DFT results

Q: What does r2SCAN+rVV10 give for cesium silver antimony iodide (Cs2AgSbI6) [Fm-3m]?
A: The mean Cs Bader volume is 42.8 Å³, the mean Ag Bader volume is 19.8 Å³, the mean Sb Bader volume is 22.7 Å³ and the mean I Bader volume is 48.9 Å³.

Q: What does DFT (r2SCAN) give for SrMg3Zn [P21/m] (remark: elastically unstable)?
A: The elastic stiffness constant C11 is 55.3 GPa, the elastic stiffness constant C12 is 16.4 GPa, the elastic stiffness constant C13 is 25.4 GPa, the elastic stiffness constant C22 is 53.5 GPa, the elastic stiffness constant C23 is 21.3 GPa and the elastic stiffness constant C33 is 65.1 GPa.

Task: estimate the r2SCAN+U result for SrPb2PuO6 [C2/m].
Answer: volume 17.1 Å³ per atom

Q: What does DFT (r2SCAN) give for Zr2Ti2Zn [C2/c]?
A: The closest Ti–Ti contact distance is 2.69 Å, the Ti–Zn nearest-neighbor distance is 2.79 Å and the Zr–Ti nearest-neighbor distance is 2.92 Å.